Simulation summary

first intermediate in the aqueous cleavage of the Si-O bond of Si(OSi(OH)3)(OH)2-OSi(OH)3 (a cluster model of SiO2) by HF, 3 further explicit waters, etchant at 1 mol/L, associative path; at this point: adduct by ωB97M-V/SMD//B3LYP-D4 -> Si–O(leaving group) Wiberg bond index 0.54, IAO charge on the central Si atom 1.92 e, IAO atomic charge on the departing O atom -1.04 e, WBI of the newly formed Si–F bond 0.49
second transition state in the aqueous cleavage of the Si-O bond of Si(OH)3-OSiH3 (a cluster model of SiO2) by acid hydrolysis with H3O⁺, 3 further explicit waters, etchant at 1 mol/L, associative path; at this point: Si-O breaks and H transfer by ωB97M-V/SMD//B3LYP-D4 -> Si–O(leaving group) Wiberg bond index 0.36, IAO charge on the central Si atom 1.90 e, IAO atomic charge on the departing O atom -0.84 e
second transition state (TS2) on the pathway in which OH⁻ attacks Si(OH)2F-OSi(OH)3 (a cluster representing SiO2) in water and breaks its Si–O bond, 3 further explicit waters, etchant at 1 mol/L, associative path; at this point: Si-O breaks by ωB97M-V/SMD//B3LYP-D4 -> Si–O(leaving group) Wiberg bond index 0.21, IAO charge on the central Si atom 1.94 e, IAO atomic charge on the departing O atom -1.07 e
second intermediate in the aqueous cleavage of the Si-O bond of Si(OSiH3)2F-OSiH3 (a cluster model of SiO2) by water, 3 further explicit waters, in pure water, associative path; at this point: adduct by ωB97M-V/SMD//B3LYP-D4 -> Si–O(leaving group) Wiberg bond index 0.52, IAO charge on the central Si atom 1.90 e, IAO atomic charge on the departing O atom -0.98 e
intermediate in the aqueous cleavage of the Si-O bond of Si(OH)2-O in the ring Si(OH)2O(Si(OH)2O) (a cluster model of strained SiO2) by F⁻, 3 further explicit waters, etchant at 1 mol/L, associative path; at this point: adduct by ωB97M-V/SMD//B3LYP-D4 -> Si–O(leaving group) Wiberg bond index 0.44, IAO charge on the central Si atom 1.91 e, IAO atomic charge on the departing O atom -1.07 e, WBI of the newly formed Si–F bond 0.51
first intermediate in the aqueous cleavage of the Si-O bond of SiF3-OB(OH)3⁻ (a cluster model of borosilicate glass) by HF2⁻, 3 further explicit waters, etchant at 1 mol/L, associative path; at this point: adduct by ωB97M-V/SMD//B3LYP-D4 (remark: continuum solvation is poor at so high a charge) -> Si–O(leaving group) Wiberg bond index 0.74, IAO charge on the central Si atom 2.03 e, IAO atomic charge on the departing O atom -0.91 e
the second transition state in the aqueous cleavage of the Si-O bond of SiF3-OSiH3 (a cluster model of SiO2) by HF with HCl, 3 further explicit waters, etchant at 1 mol/L, its parts already together, associative path; at this point: H transfer by ωB97M-V/SMD//B3LYP-D4 -> Si–O(leaving group) Wiberg bond index 0.59, IAO charge on the central Si atom 2.06 e, IAO atomic charge on the departing O atom -0.90 e
third transition state in the aqueous cleavage of the Si-O bond of Si(OH)3-OSi(OH)3 (a cluster model of SiO2) by water (helped by H2SO4), 3 further explicit waters, etchant at 1 mol/L, its parts already together, associative path; at this point: Si-O breaks and H transfer by ωB97M-V/SMD//B3LYP-D4 -> Si–O(leaving group) Wiberg bond index 0.21, IAO charge on the central Si atom 1.91 e, IAO atomic charge on the departing O atom -0.87 e
fourth transition state in the aqueous cleavage of the Si-O bond of Si(OH)F2-OSi(OH)3 (a cluster model of SiO2) by HF2⁻, 3 further explicit waters, etchant at 1 mol/L, associative path; at this point: Si-O breaks by ωB97M-V/SMD//B3LYP-D4 -> Si–O(leaving group) Wiberg bond index 0.12, IAO charge on the central Si atom 2.02 e, IAO atomic charge on the departing O atom -0.90 e
the third intermediate in the aqueous cleavage of the Si-O bond of Si(OSi(OH)3)2F-OSi(OH)3 (a cluster model of SiO2) by water, 3 further explicit waters, in pure water, associative path; at this point: adduct by ωB97M-V/SMD//B3LYP-D4 -> Si–O(leaving group) Wiberg bond index 0.31, IAO charge on the central Si atom 1.95 e, IAO atomic charge on the departing O atom -0.86 e
third transition state in the aqueous cleavage of the Si-O bond of SiF3-OB(OH)2 (a cluster model of borosilicate glass) by F⁻, 3 further explicit waters, etchant at 1 mol/L, associative path; at this point: 3 H transfers by ωB97M-V/SMD//B3LYP-D4 -> Si–O(leaving group) Wiberg bond index 0.46, IAO charge on the central Si atom 1.97 e, IAO atomic charge on the departing O atom -0.83 e
the second transition state in the aqueous cleavage of the Si-O bond of Si(OH)2F-OSiH3 (a cluster model of SiO2) by H3PO4, 3 further explicit waters, etchant at 1 mol/L, associative path; at this point: Si-O breaks and H transfer by ωB97M-V/SMD//B3LYP-D4 -> Si–O(leaving group) Wiberg bond index 0.20, IAO charge on the central Si atom 1.96 e, IAO atomic charge on the departing O atom -0.88 e
first transition state for Si-O bond breaking in aqueous etching of SiO2 (cluster model Si(OSiH3)2F-OSiH3, H2O attack assisted by NH3), 3 further explicit waters, etchant at 1 mol/L, associative path; at this point: Si-O forms and H transfer by ωB97M-V/SMD//B3LYP-D4 -> Si–O(leaving group) Wiberg bond index 0.70, IAO charge on the central Si atom 1.95 e, IAO atomic charge on the departing O atom -1.00 e, Wiberg bond index of the forming Si–O bond 0.18
second intermediate in the aqueous cleavage of the Si-O bond of Si(OH)3-OH by HF with HCl, 3 further explicit waters, etchant at 1 mol/L, its parts already together, associative path; at this point: adduct by ωB97M-V/SMD//B3LYP-D4 -> Si–O(leaving group) Wiberg bond index 0.72, IAO charge on the central Si atom 1.94 e, IAO atomic charge on the departing O atom -0.92 e, WBI of the newly formed Si–F bond 0.52
third TS of the aqueous Si(OH)F2-OSiH3 + NH3 reaction (Si-O bond-breaking pathway, cluster model of SiO2), 3 further explicit waters, etchant at 1 mol/L, associative path; at this point: 3 H transfers by ωB97M-V/SMD//B3LYP-D4 -> Si–O(leaving group) Wiberg bond index 0.49, IAO charge on the central Si atom 1.89 e, IAO atomic charge on the departing O atom -0.99 e
second intermediate in Si–O bond cleavage of Si(OSiH3)2(OH)-OH (SiO2 cluster model) by H3PO4 in water, 3 further explicit waters, etchant at 1 mol/L, associative path; at this point: adduct by ωB97M-V/SMD//B3LYP-D4 -> Si–O(leaving group) Wiberg bond index 0.38, IAO charge on the central Si atom 1.88 e, IAO atomic charge on the departing O atom -0.69 e
first transition state in the aqueous cleavage of the Si-O bond of Si(C3H7)(OH)2-OSiH3 (a cluster model of a low-k film or a silane's monolayer) by HF, 3 further explicit waters, etchant at 1 mol/L, associative path; at this point: Si-F forms and H transfer by ωB97M-V/SMD//B3LYP-D4 -> Si–O(leaving group) Wiberg bond index 0.61, IAO charge on the central Si atom 1.81 e, IAO atomic charge on the departing O atom -1.04 e, Wiberg bond index of the forming Si–F bond 0.23
the first transition state in the aqueous cleavage of the Si-O bond of Si(OH)3-OSi(OH)3 (a cluster model of SiO2) by acid hydrolysis with H3O⁺, 4 further explicit waters, etchant at 1 mol/L, associative path; at this point: Si-O forms by ωB97M-V/SMD//B3LYP-D4 -> Si–O(leaving group) Wiberg bond index 0.70, IAO charge on the central Si atom 1.92 e, IAO atomic charge on the departing O atom -1.01 e, Wiberg bond index of the forming Si–O bond 0.21
the second transition state in the aqueous cleavage of the Si-O bond of Si(OSiH3)3-OH (a cluster model of SiO2) by HF with acetic acid, 3 further explicit waters, etchant at 1 mol/L, its parts already together, associative path; at this point: H transfer by ωB97M-V/SMD//B3LYP-D4 -> Si–O(leaving group) Wiberg bond index 0.62, IAO charge on the central Si atom 1.91 e, IAO atomic charge on the departing O atom -0.78 e
first transition state in the aqueous cleavage of the Si-O bond of Si(OH)F2-OH by HF2⁻, 3 further explicit waters, etchant at 1 mol/L, associative path; at this point: Si-F forms by ωB97M-V/SMD//B3LYP-D4 -> Si–O(leaving group) Wiberg bond index 0.81, IAO charge on the central Si atom 2.01 e, IAO atomic charge on the departing O atom -0.94 e, Wiberg bond index of the forming Si–F bond 0.19
third transition state in the aqueous cleavage of the Si-O bond of SiF3-OAs(OH)2 (a cluster model of arsenic-doped oxide) by water (helped by H3PO4), 3 further explicit waters, etchant at 1 mol/L, associative path; at this point: H transfer by ωB97M-V/SMD//B3LYP-D4 -> Si–O(leaving group) Wiberg bond index 0.51, IAO charge on the central Si atom 2.02 e, IAO atomic charge on the departing O atom -0.85 e
intermediate formed during Si–O scission of Si(OH)3-OSiF3 (SiO2 model cluster) by HF2⁻ in water, 3 further explicit waters, etchant at 1 mol/L, associative path; at this point: adduct by ωB97M-V/SMD//B3LYP-D4 -> Si–O(leaving group) Wiberg bond index 0.49, IAO charge on the central Si atom 1.92 e, IAO atomic charge on the departing O atom -1.04 e, WBI of the newly formed Si–F bond 0.49
the intermediate in the aqueous cleavage of the Si-O bond of Si(OH)-O at a bridgehead of the cage Si(OSiH2O)3SiH (a cluster model of SiO2) by OH⁻, 3 further explicit waters, etchant at 1 mol/L, associative path; at this point: adduct by ωB97M-V/SMD//B3LYP-D4 -> Si–O(leaving group) Wiberg bond index 0.65, IAO charge on the central Si atom 1.85 e, IAO atomic charge on the departing O atom -1.01 e
TS1 for Si-O cleavage of Si(OH)F2-OSiH3 (SiO2 cluster model) by aqueous F⁻, 1 further explicit water, etchant at 1 mol/L, associative path; at this point: Si-F forms by ωB97M-V/SMD//B3LYP-D4 -> Si–O(leaving group) Wiberg bond index 0.75, IAO charge on the central Si atom 2.04 e, IAO atomic charge on the departing O atom -1.02 e, Wiberg bond index of the forming Si–F bond 0.10